Simulation summary

At the N12 level, ZnIn2SnN4 in I-4 shows a volume per atom of 14 Å^3/atom.

At the DFT-HSE06 level, Ag2InAlS2Se2 in P1 (remark: without LO-TO splitting) shows a highest Γ-point phonon frequency of 423 cm-1.

According to DFT-r2SCAN, MoIr5 in Cmmm has a volume per atom of 14 Å^3/atom.

At the DFT-PBEsol level, Ga3Bi3Te4Se2 in P-1 shows a bulk modulus K of 40 GPa.

At the DFT-PBEsol level, Ge5SSe3Te in R3m (+1% biaxial strain in the (0001) plane) shows a volume per atom of 22 Å^3/atom.

At the PET-OMat-S (machine-learned potential) level, CoIr3Ge4 in Pm shows a bulk modulus K of 166 GPa.

At the DFT-PBEsol level, La2InCd in P4/mmm shows a bulk modulus K of 50 GPa.

At the vdW-DF3-opt1 level, CdZnSeTe in P3m1 shows a theoretical bandgap of 0.0 eV.

At the DFT-PBEsol level, NaCuHgSiSSe3 in P1 shows a bulk modulus K of 45 GPa.

According to DFT-HSE06, Rb2NaTa3O9 in P-3m1 (on the lattice of K2NaTa3O9) has a mean NN distance of 2.147 Å and a mean Rb-site bond distance (CN = 12) of 2.816 Å.

At the PET-MAD-S 1.6 (machine-learned potential) level, ZnSnP2 (zinc tin phosphide) in P-4m2 (+1.6% biaxial strain in the (001) plane) shows a volume per atom of 23 Å^3/atom.

According to SevenNet-0 (machine-learned potential), TiAgAl5 in P4/mmm has a formation energy of -0.2 eV/atom.